Calculated properties

When Na2CdZn3AlGaTe8 (P1) is calculated with AM05, the calculated lowest direct bandgap is 1.268 eV.

When GaAl₃AsSb₃ (P3m1) (+2.4% uniaxial strain along [0001], other dimensions held) is calculated with HSE, the calculated lowest direct bandgap is 0.237 eV, the strain energy per atom is 6.175 meV/atom and the uniaxial tensile stress (negative in compression) is 2.933 GPa.

When Mg₅Se₄Te (R3m) is calculated with r2SCANh, the calculated lowest direct bandgap is 2.635 eV.

We ran HSE on Au₃TaSe₂Te₂ (Cmm2) and found that its calculated lowest direct bandgap is 2.037 eV and its harmonic average of the effective mass of holes over crystal directions is 0.350 m_e.